{"compound": "Ti5Si4", "space_group": "P41212", "system": "Al substituting for Si (site 2 of 2), 1 in 16", "method": "DFT-PBEsol", "DOS near EF (about ±0.4 eV) [states/eV per atom]": 0.656}
{"compound": "AuPt₉Nb₂", "space_group": "P4/mmm, #123", "system": "Ti atom occupying a Nb lattice site (Ti_Nb), 1 in 8", "method": "hybrid DFT (HSE06)", "DOS near EF (about ±0.4 eV) [states/eV per atom]": 0.389}
{"compound": "Mg₂EuSb₂", "space_group": "P-3m1, #164", "method": "PBEsol+U", "DOS near EF (about ±0.4 eV) [states/eV per atom]": 0.036, "spin polarization near the Fermi level [%]": 57.35, "maximum local spin moment [μ_B]": 6.746}
{"compound": "VMoC", "space_group": "P3m1", "system": "Re substituting for Mo, 16.7% Re", "method": "r²SCAN+SOC", "DOS near EF (about ±0.4 eV) [states/eV per atom]": 0.476}